First-principles data

[PET-OMat-S (machine-learned potential)] CoCu₃ (Pm3̄m): mean atomic volume = 11.6 Å3/atom
[rVV10] C₅H₅I₃GaN (P2₁/c): harmonic mean of the directional hole effective masses = 2.736 m0
[DFT (r2SCAN)] CdSiAs₂ (Ama2): reflectance (589 nm) = 32.45 %, optical constant n at 589 nm = 3.471, extinction coefficient k at 589 nm = 0.752, optical constant n at 193 nm = 1.430, extinction coefficient k at 193 nm = 2.385
[EAM (force field)] Fe₄PtNi (P6/mmm), -1% equibiaxial strain in (0001): mean atomic volume = 11.2 Å3/atom